First-principles data

crystal, symmetry, case, functional, remark, result
IrO2, P42/mnm, r2SCAN structure, PBEsol + Boltzmann transport with a constant relaxation time, the same calculation in r2SCAN missed its lab check on Hall coefficients for a constant mean free path, "initial slope dρ_H/dB of the ordinary Hall resistivity for B ∥ a at 295 K (negative if electron-like) 2.49 ×10⁻¹⁰ m³/C; normal Hall coefficient at 295 K in a weak magnetic field parallel to c (negative for n-type conduction) -1.11 ×10⁻¹⁰ m³/C; 295 K ordinary Hall coeff. (low field, avg. over directions, − for electrons, + for holes) 1.29 ×10⁻¹⁰ m³/C"
BaBi3, #221, geometry optimized at the r²SCAN level, HSE06 + Boltzmann transport with a constant relaxation time, "the same calculation in r2SCAN missed its lab check on Hall coefficients for a constant mean free path; without dispersion, so weakly bound layers or chains may lie too far apart; the lattice has imaginary phonons at 295 K in one or more functionals", "normal Hall coefficient at 295 K (low field, negative for n-type conduction) 1.40 ×10⁻¹⁰ m³/C"
CsCl-type TiRh, -, geometry optimized at the r²SCAN level, LAK + Boltzmann transport with a constant mean free path, the same calculation in r2SCAN missed its lab check; the lattice has imaginary phonons at 295 K in one or more functionals, "normal Hall coefficient at 295 K (low field, negative for n-type conduction) -0.916 ×10⁻¹⁰ m³/C"
Nb2CP MAX phase, -, geometry optimized at the r²SCAN level, LAK + Boltzmann transport with a constant mean free path, the same calculation in r2SCAN missed its lab check, "initial slope dρ_H/dB of the ordinary Hall resistivity for B ∥ a at 295 K (negative if electron-like) -1.23 ×10⁻¹⁰ m³/C; normal Hall coefficient at 295 K in a weak magnetic field parallel to c (negative for n-type conduction) -1.28 ×10⁻¹⁰ m³/C; 295 K ordinary Hall coeff. (low field, avg. over directions, − for electrons, + for holes) -1.25 ×10⁻¹⁰ m³/C"
Lu2Mo2C3, #12, "r²SCAN geometry, b < c < a setting", LAK + Boltzmann transport with a constant relaxation time, the same calculation in r2SCAN missed its lab check on Hall coefficients for a constant mean free path; the mean Hall coefficient's sign depends on the scattering that is assumed; so anisotropic that a polycrystal's value can lie far from the mean, "295 K ordinary Hall coeff. (low field, avg. over directions, − for electrons, + for holes) -4.76 ×10⁻¹⁰ m³/C"
MnP-type NiSi, Pnma, "r2SCAN structure, axes b < a < c", r2SCAN + Boltzmann transport with a constant mean free path, this method missed its lab check, "initial slope dρ_H/dB of the ordinary Hall resistivity for B ∥ a at 295 K (negative if electron-like) 0.792 ×10⁻¹⁰ m³/C; ordinary RH (B ∥ b, B → 0, 295 K) -3.82 ×10⁻¹⁰ m³/C; normal Hall coefficient at 295 K in a weak magnetic field parallel to c (negative for n-type conduction) 0.402 ×10⁻¹⁰ m³/C; 295 K ordinary Hall coeff. (low field, avg. over directions, − for electrons, + for holes) -0.874 ×10⁻¹⁰ m³/C"
YPdIn, P-62m, r2SCAN structure, LAK + Boltzmann transport with a constant mean free path, the same calculation in r2SCAN missed its lab check; may not be converged; so anisotropic that a polycrystal's value can lie far from the mean, "initial slope dρ_H/dB of the ordinary Hall resistivity for B ∥ a at 295 K (negative if electron-like) 0.338 ×10⁻¹⁰ m³/C; normal Hall coefficient at 295 K in a weak magnetic field parallel to c (negative for n-type conduction) 7.67 ×10⁻¹⁰ m³/C; 295 K ordinary Hall coeff. (low field, avg. over directions, − for electrons, + for holes) 2.78 ×10⁻¹⁰ m³/C"
MoCo2B4, Immm, "r2SCAN structure, axes a < b < c", PBEsol + Boltzmann transport with a constant relaxation time, the same calculation in r2SCAN missed its lab check on Hall coefficients for a constant mean free path; a component's sign depends on the scattering that is assumed, "initial slope dρ_H/dB of the ordinary Hall resistivity for B ∥ a at 295 K (negative if electron-like) -0.048 ×10⁻¹⁰ m³/C; ordinary RH (B ∥ b, B → 0, 295 K) -0.665 ×10⁻¹⁰ m³/C; normal Hall coefficient at 295 K in a weak magnetic field parallel to c (negative for n-type conduction) 0.471 ×10⁻¹⁰ m³/C; 295 K ordinary Hall coeff. (low field, avg. over directions, − for electrons, + for holes) -0.081 ×10⁻¹⁰ m³/C"